First-principles data

According to harmonic transition-state theory on r2SCAN+rVV10//rev-vdW-DF2, the decomposition of surface-bound SiBr2CH3 to surface-bound SiBrCH3 and Br on Si-terminated ZrSi2(021) (c < a < b) (remark: the same calculation in rev-vdW-DF2 missed its lab check on barriers; the saddle has no imaginary mode on a rigid slab; further bonds break past the saddle) has a log10 of the forward rate constant in s⁻¹ (200 °C) of 8.2, a log10 of the forward rate constant in s⁻¹ (300 °C) of 9.0, a log10 of the forward rate constant in s⁻¹ (400 °C) of 9.6 and a log10 of the backward rate constant in s⁻¹ (300 °C, per site at unit coverages) of 2.2.
At the harmonic transition-state theory on rev-vdW-DF2 level, the reaction Cu(CH3)* + H* → Cu* + CH4* on Al/Cu-terminated θ-CuAl2(101) (remark: this method missed its lab check on barriers) shows a log10 of the forward rate constant in s⁻¹ (200 °C, per site at unit coverages) of 1.5, a log10 of the forward rate constant in s⁻¹ (300 °C, per site at unit coverages) of 3.7, a log10 of the forward rate constant in s⁻¹ (400 °C, per site at unit coverages) of 5.2 and a log10 of the backward rate constant in s⁻¹ (300 °C, per site at unit coverages) of -1.7.
According to harmonic transition-state theory on rev-vdW-DF2, the reaction SiH2I2* → SiH2I* + I* on Si-terminated Mo3Si(110) precovered with 3.7 N(CH3)2 per nm² (1.35 nm² cell) (remark: this method missed its lab check on clean surfaces' barriers; the layer rearranges into a higher form than its reference, and a lower one may exist; the search may have missed a lower arrangement of the layer) has a log10 of the forward rate constant in s⁻¹ (200 °C) of 11.4, a log10 of the forward rate constant in s⁻¹ (300 °C) of 11.6, a log10 of the forward rate constant in s⁻¹ (400 °C) of 11.7 and a log10 of the backward rate constant in s⁻¹ (300 °C, per site at unit coverages) of 7.0.
According to harmonic transition-state theory on r2SCAN+rVV10//rev-vdW-DF2, CH3OH(a) → CH2OH(a) + H(a) on the Ru(0001) surface with a preadsorbed fluorine density of 11.8 atoms/nm² (1.02 nm² cell) (remark: the same calculation in rev-vdW-DF2 missed its lab check on clean surfaces' barriers; the barrier may be too high, as the path starts above the reactants' lowest state) has a log10 of the forward rate constant in s⁻¹ (200 °C) of -3.7, a log10 of the forward rate constant in s⁻¹ (300 °C) of -1.0 and a log10 of the forward rate constant in s⁻¹ (400 °C) of 1.0.
According to harmonic transition-state theory on rev-vdW-DF2, the reaction Ni(iPr-amd)2* → Ni(iPr-amd)* + iPr-amd* on Al/Ni-terminated NiAl(110) precovered with 3.0 C2H5 per nm² (1.64 nm² cell, iPr-amd: N,N'-diisopropylacetamidinate) (remark: this method missed its lab check on clean surfaces' barriers; the surface itself rearranges; DFT didn't follow the whole path; may be too fast, as any rise to the separated fragments isn't counted) has a log10 of the forward rate constant in s⁻¹ (200 °C) of 8.5, a log10 of the forward rate constant in s⁻¹ (300 °C) of 9.3 and a log10 of the forward rate constant in s⁻¹ (400 °C) of 9.9.
According to harmonic transition-state theory on rev-vdW-DF2, the reaction SiH3CH3* → SiH2CH3* + H* on Si-terminated C54-TiSi2(111) precovered with 10.3 Cl per nm² (1.36 nm² cell) (remark: this method missed its lab check on clean surfaces' barriers; the surface itself rearranges; the layer rearranges into a lower form than its reference; the layer has a lower arrangement that the search missed; the barrier may be too high, as the path starts above the reactants' lowest state; counts from the reactant's rearranged layer; the top may be too high, as its layer is in a higher form than the reactant's; may include a further rebuilding of the surface) has a log10 of the forward rate constant in s⁻¹ (200 °C) of -4.4, a log10 of the forward rate constant in s⁻¹ (300 °C) of -1.7 and a log10 of the forward rate constant in s⁻¹ (400 °C) of 0.2.
At the harmonic transition-state theory on RPBE//rev-vdW-DF2 level, the reaction of adsorbed Al(CH3)2 with adsorbed RhCl(CO)2 to form adsorbed Al(CH3)2Cl and Rh(CO)2 on Rh(100) shows a log10 of the forward rate constant in s⁻¹ (200 °C, per site at unit coverages) of 6.7, a log10 of the forward rate constant in s⁻¹ (300 °C, per site at unit coverages) of 7.6, a log10 of the forward rate constant in s⁻¹ (400 °C, per site at unit coverages) of 8.2 and a log10 of the backward rate constant in s⁻¹ (300 °C, per site at unit coverages) of 5.6.
According to harmonic transition-state theory on rev-vdW-DF2, the reaction cyclo[CH2CH2CH2CHCH]* → cyclo[CH2CH2CHCHCH]* + H* on Al/Ru-terminated RuAl(110) (remark: this method missed its lab check on barriers) has a log10 of the forward rate constant in s⁻¹ (200 °C) of 10.6, a log10 of the forward rate constant in s⁻¹ (300 °C) of 11.1, a log10 of the forward rate constant in s⁻¹ (400 °C) of 11.4, a log10 of the backward rate constant in s⁻¹ (300 °C, per site at unit coverages) of 7.6 and a log10 of the reaction probability per collision from the gas (300 °C) of 0.0.
According to harmonic transition-state theory on RPBE//rev-vdW-DF2, the reaction HCOOH* → CHOH* + O* on Mo(110) precovered with 2.7 N(CH3)2 per nm² (1.12 nm² cell) (remark: the barrier may be too high, as the path starts above the reactants' lowest state) has a log10 of the forward rate constant in s⁻¹ (200 °C) of 11.6, a log10 of the forward rate constant in s⁻¹ (300 °C) of 11.9, a log10 of the forward rate constant in s⁻¹ (400 °C) of 12.2 and a log10 of the backward rate constant in s⁻¹ (300 °C, per site at unit coverages) of -0.8.
According to harmonic transition-state theory on rev-vdW-DF2, the Si3H8* → SiH3SiH2SiH2* + H* step on Si-terminated NbSi2(10-12) at a N(CH3)2 precoverage of 3.9 nm⁻² (1.53 nm² cell) (remark: this method missed its lab check on clean surfaces' barriers; an adsorbed state may be short-lived; it may split as it lands; the surface itself rearranges; the layer rearranges into a higher form than its reference, and a lower one may exist) has a log10 of the forward rate constant in s⁻¹ (200 °C) of 10.9, a log10 of the forward rate constant in s⁻¹ (300 °C) of 10.6 and a log10 of the forward rate constant in s⁻¹ (400 °C) of 10.4.
According to harmonic transition-state theory on RPBE//rev-vdW-DF2, the elementary step cyclo[C(O)CCH2CHCCCH2CH2]* + O* -> cyclo[C(O)CCHCHCCCH2CH2]* + OH* on the Ir(100) surface has a log10 of the forward rate constant in s⁻¹ (200 °C, per site at unit coverages) of -0.6, a log10 of the forward rate constant in s⁻¹ (300 °C, per site at unit coverages) of 1.8, a log10 of the forward rate constant in s⁻¹ (400 °C, per site at unit coverages) of 3.5 and a log10 of the backward rate constant in s⁻¹ (300 °C, per site at unit coverages) of 0.4.
According to harmonic transition-state theory on optB88-vdW//rev-vdW-DF2, the reaction SiH3Cl* → SiH3* + Cl* on Si-terminated MnP-type RhSi(011) (axes b < a < c) precovered with 12.6 Si per nm² (1.58 nm² cell) (remark: the same calculation in rev-vdW-DF2 missed its lab check on clean surfaces' barriers; the search may have missed a lower arrangement of the layer) has a log10 of the forward rate constant in s⁻¹ (200 °C) of 6.1, a log10 of the forward rate constant in s⁻¹ (300 °C) of 7.0, a log10 of the forward rate constant in s⁻¹ (400 °C) of 7.7 and a log10 of the reaction probability per collision from the gas (300 °C) of -4.6.